Calculated properties

Compound  Case  Functional  Remark  Segregation energy from a substitutional site in bulk CuAl2 (negative if bound) [eV]
Zn substitution for Al at the (112)[1$\bar{1}$0] symmetric tilt GB in CuAl$_{2}$ (θ phase)  on the Al site under the strongest compression, 1 solute/0.83 nm²  r2SCAN  not checked against measurements  -0.31